| compound | symmetry | system | measured | theory | remark | effective mass of electrons [m_0] |
|---|---|---|---|---|---|---|
| Tl2SeCl4Br2 | I4/mmm | +3% equibiaxial strain in (001) | - | DFT (PBEsol) | - | 0.43 |
| Sr4MgS5 | I4/mmm | - | - | r2SCAN meta-GGA | - | 0.45 |
| Na2TiWN4 (sodium titanium tungsten nitride) | I-4 | - | - | r2SCAN+SOC | doubtful | 0.87 |
| InGaWO6 (indium gallium tungsten oxide) | P-31c | - | - | vdW-DF-cx | - | 1.21 |
| Mg2SnTe4 | I-42m | - | - | r2SCAN meta-GGA | - | 0.53 |
| BaTiS4 (barium titanium sulfide) | C2/c | - | - | r2SCAN meta-GGA | doubtful | 2.58 |
| Hg2InAlCl4 (mercury indium aluminum chloride) | Cm | - | - | AM05 | doubtful: it relaxed to a cell whose proportions differ from the given one's by over 8% | 0.50 |
| Mg4S2SeTe | P-4m2 | - | - | r2SCAN meta-GGA | - | 0.28 |
| SrSe4 (strontium selenide) | C2/c | - | - | DFT (PBEsol) | - | 0.25 |
| C4H9N5 | C2/c | -0.5% equibiaxial strain in (001) | - | optB88-vdW | - | 5.93 |
| KNbO3 | Amm2 | at 5 GPa | - | mTASK | - | 0.50 |
| CsVCl6 (cesium vanadium chloride) | R-3m | - | - | r2SCAN meta-GGA | - | 1.33 |
| YSc6InN8 (yttrium scandium indium nitride) | C2/m | - | - | DFT (PBEsol) | - | 0.25 |
| SiO2 | P6_322 | under uniaxial strain of -2% in the [1-100] direction | SiO2 (amorphous): electron mass = 0.5 m_e (film, tunnelling effective mass, thermally grown thin oxide, Fowler-Nordheim tunnelling) | DFT (PBEsol) | - | 0.56 |
| beta-PbO | Pbcm | at 0.5 GPa | - | rev-vdW-DF2 | - | 0.31 |
| KHg2PSe4 | I222 | - | - | rSCAN | - | 0.14 |